The reaction HfCp(NMe2)3 → C11H22HfN3* + H* (by C-H scission; HfCp(NMe2)3 = (cyclopentadienyl)tris(dimethylamido)hafnium) at a full inhibitor layer of aniline (bound by aniline → C6H6N* + ½ H2; 5.4 per nm²) on clean Cu(111) surface (at a gas pressure of 10 Pa, in a 1.48 nm² simulation cell) was studied in transition-state theory on optB88-vdW//r2SCAN+rVV10 (remark: not checked against measurements; a surface atom is drawn up, over an unknown barrier; from a constrained structure, not a true saddle; with estimated vibrations), where its common logarithm of the forward reaction rate coefficient (per second, from the adsorbed state) at 250 °C equals -15.1.

The reaction [CHO2]* + Ru(EtCp)2 → EtCp* + [CHO2]Ru(EtCp) (Ru(EtCp)2 = bis(ethylcyclopentadienyl)ruthenium) at a full inhibitor layer of HCOOH (bound by HCOOH + OH* → CHO2* + H2O; 4.1 per nm²) on amorphous SiO2 surface bearing 4.1 OH groups per nm² (slab cell with a surface area of 1.45 nm²) was studied in optB88-vdW//r2SCAN+rVV10 (remark: not checked against measurements; one patch of a glass that a learned potential made; the slab has a lower form), where its reaction energy from the separated reactants to the adsorbed products equals 0.97 eV and its reaction energy including product desorption, relative to the separated reactants equals 2.27 eV.